amorphous SiO<sub>2</sub> surface bearing 4.1 OH groups per nm², reaction O-[C4H12NSi]* + MoO2Cl2 → O-MoOCl2(O[C4H12NSi])* at a full inhibitor layer of bis(dimethylamino)dimethylsilane (bound by SiMe2(NMe2)2 + H* → SiC4H12N* + C2H7N; 2.1 per nm²), less one molecule per cell,, surface cell area 1.45 nm²
functional: r²SCAN+rVV10
remark: not checked against measurements; from a constrained structure, not a true saddle; one patch of a glass that a learned potential made; the reference layer relaxed to a lower form; the slab has a lower form
E<sub>TS</sub> relative to the separated reactants: 0.83 eV
activation energy E<sub>a</sub> referenced to the adsorbed state: 1.53 eV

a-Ga-Zn-O (cation ratio Ga:Zn = 5:1), O atom (bonded to 3 Ga and 1 Zn; 2.67 Å from the defect) at an O vacancy holding one H (charge -1; as H on metal; the missing O was bonded to 3 Ga; nearest metals Ga at 1.5 Å, Ga at 1.7 Å, Ga at 2.1 Å, Ga at 3.2 Å and Ga at 3.4 Å)
functional: DFT (r2SCAN)
remark: such values missed their lab check; a learned potential made the glass; metals trap two of the electrons, and in HSE06 such forms are almost never as stable as charge +1
¹⁷O C_Q: 4.31 MHz
quadrupole asymmetry parameter η: 0.60

a-InGaZnO<sub>4</sub> at a low density of 5.53 g/cm³, O atom (neighbours Zn at 1.91 Å (which has 4 O), Zn at 1.91 Å (4 O), In at 2.06 Å (4 O); H at 2.27 Å; 2.27 Å from the defect) at interstitial H (charge 0; as H on metal; nearest metals Zn at 1.7 Å, In at 2.4 Å, Zn at 2.7 Å, Zn at 3.0 Å and Zn at 3.8 Å)
functional: DFT (r2SCAN)
remark: a learned potential made the glass; the structure isn't a minimum in HSE06; this form is never the stable one in HSE06
spin-up minus spin-down s-electron count in the atomic PAW sphere: 0.006 electrons
p spin population ρ<sub>p</sub> inside the atom's PAW sphere: 0.096 electrons

BMe3 adsorbed on fluorinated α-Al2O3(0001), with 15.3 bridging F per nm², molecular adsorption, coverage 0.73 nm⁻²
functional: HSE06-D3//r²SCAN+rVV10
remark: not checked against measurements
ΔE<sub>ads</sub> (negative means binding): -0.37 eV

polar orthorhombic (Pca21) ZrO2 with Al on 6.25% of the cation sites and compensating vacancies on 1.56% of the O sites, (001) film at +2% biaxial strain, one quasi-random Zr30Al2O63 cell, single domain, axis 1 the long one and 3 along the polarization as counted from fluorite
functional: DFT (LDA)
remark: not checked against measurements
elastic constant C<sub>44</sub>: 65 GPa
elastic constant C<sub>55</sub>: 43 GPa
elastic constant C<sub>66</sub>: 79 GPa

O interstitial in amorphous In-Ga-O (In:Ga = 3:1), q = -1, O bound to In (2.11 Å), In (2.14 Å) and In (2.49 Å)
functional: DFT (r2SCAN)
remark: a learned potential made the glass
q<sub>Bader</sub> of that O: -0.85 e

bare (110)-oriented molybdenum surface, ordered monolayer of the amine C18H39N (R-NH2 → RNH2*, R = octadecyl), surface density 4.09 molecules per nm², 2 in each cell
functional: r²SCAN+rVV10 on rev-vdW-DF2 geometries
remark: not checked against measurements
energy change per molecule on reaction of the gas with the uncoated surface (negative if energy is released): -2.63 eV
bare-substrate work function: 4.77 eV

bare Si(001)-2×1, band of the antisymmetric Si-H stretch of SiH3 bonded to Ge (2 modes per cell) at the reacting site after the step SiH4(g) → SiH3* + H* (at neighbouring atoms of two dimers in one row (bare Ge and bare Ge)), 2.4 nm² surface cell
functional: DFT-PBEsol
remark: not checked against measurements; the product may have lower forms; rough, from few k-points
IR band intensity per simulation cell (sum over both field directions parallel to the surface): 140 km/mol

the reaction 3 IrCp(CO)2(g) + 5/3 Si3H8(g) → Ir3Si5(s) + 3 CpH(g) + 6 CO(g) + 31/6 H2(g)
functional: optB88-vdW//rev-vdW-DF2
remark: this method missed its lab check, putting depositions too far uphill
ZPE-uncorrected reaction energy (electronic energies only): -2.16 eV
reaction Gibbs energy at 200 °C with all gaseous species at partial pressures of 1 bar: -7.86 eV
reaction Gibbs energy at 300 °C with all gaseous species at partial pressures of 1 bar: -8.96 eV
reaction Gibbs energy at 400 °C with all gaseous species at partial pressures of 1 bar: -10.05 eV

the reaction CC(O)O* → CCO* + O* on Cu(111)
functional: rev-vdW-DF2
remark: not checked against measurements
Δ<sub>r</sub>E for separately adsorbed species: -0.86 eV

5-layer stack of GaSe in AbbA CaaC AbbA CaaC AbbA stacking, atomic planes listed from the bottom, A/B/C for anions and a/b/c for cations
functional: rev-vdW-DF2 with spin-orbit coupling
remark: not checked against measurements
valence band edge E<sub>v</sub> relative to the upper vacuum level (at fractional position 0.07 along the line from Γ to K): -5.363 eV
proportion of the valence-band-edge state localised in layer 1 from the bottom: 10 %
proportion of the valence-band-edge state localised in layer 2 from the bottom: 24 %
proportion of the valence-band-edge state localised in layer 3 from the bottom: 31 %
proportion of the valence-band-edge state localised in layer 4 from the bottom: 24 %
proportion of the valence-band-edge state localised in layer 5 from the bottom: 10 %

Ru-Al compound Ru<sub>2</sub>Al<sub>3</sub> in I4/mmm, Al randomly substituted for Ru, Ru-site fraction 8%, overall site fraction 3.0/100
functional: DFT-PBEsol
r.m.s. atomic displacement √⟨u²⟩ relative to the lattice sites: 0.08 angstrom
largest principal strain against the perfect crystal at equal volume (in any cell, uncertain by up to 2 points): 0.6 %

Ru (0001), bare, reaction Ru(PhEt)(Et-chd) → Ru(PhEt)* + Et-chd* (Ru(PhEt)(Et-chd) = (1-ethyl-1,4-cyclohexadiene)(ethylbenzene)ruthenium) at a full inhibitor layer of acetylacetone (enol) (bound by Hacac → C5H7O2* + ½ H2; 2.5 per nm²), surface cell area 1.57 nm²
functional: rev-vdW-DF2//r²SCAN+rVV10
remark: not checked against measurements; from a constrained structure, not a true saddle; the inhibitors move aside, over an unknown barrier
E<sub>TS</sub> relative to the separated reactants: 3.16 eV
activation energy E<sub>a</sub> referenced to the adsorbed state: 4.07 eV
increase in TS energy caused by the inhibitor, relative to the uninhibited surface, each at its best site: 4.82 eV

a Ga dangling bond (backed by three As) near the interface of HfO2 on GaAs(110), 0.9 Å into the GaAs from interface 2, the lower (110) face of GaAs against HfO2
functional: hybrid DFT (HSE06)
remark: one site in one model; this method failed its lab check on Si and SiC
E<sub>T</sub>,vert(+1→0) − E<sub>V</sub>(GaAs): 1.70 eV
energy gained by relaxing the defect in charge state 0 from the geometry of charge state +1: 0.58 eV
E<sub>T</sub>,vert(0→+1) − E<sub>V</sub>(GaAs): 0.45 eV
energy gained by relaxing the defect in charge state +1 from the geometry of charge state 0: 0.66 eV
ΔQ between the relaxed geometries of charge states +1 and 0: 5.2 amu^½ Å

clean Ga-adatom GaN(000-1)-(2×2) surface, reaction H2O(g) → OH* + H* (dissociative adsorption; OH goes to the Ga adatom and H to the N rest atom) at an adatom and the nearest rest atom (bare Ga and bare N), 1.05 nm² supercell
functional: RPBE//r²SCAN+rVV10
remark: not checked against measurements
reaction energy relative to the separated reactants: -2.65 eV

bare monoclinic HfO2(-111), ordered monolayer of the alcohol C10H5F17O (R-OH → RO* + H*, R = 1H,1H,2H,2H-perfluorodecyl, H* on a surface anion), 3.44 molecules per nm², 3 per cell
functional: optB88-vdW on rev-vdW-DF2 geometries
remark: this kind of calculation missed its lab check; such changes were mostly too negative; protons moved, so the layer isn't quite the equation's product
ΔΦ (vacuum level shift, no band bending): 0.10 eV